r2SCAN run on 4H-SiC (space group P63mc), -2.4% biaxial strain in the (0001) plane finished: energy relative to the unstrained cell = 24.76 meV/atom, mean in-plane stress, positive in tension = -16.67 GPa
rigid-ion Morse (force field) run on SnGeO4 (space group Pmn21), -2.4% biaxial strain in the (001) plane, other dimensions held finished: energy relative to the unstrained cell = 23.06 meV/atom, mean in-plane stress, positive in tension = -15.25 GPa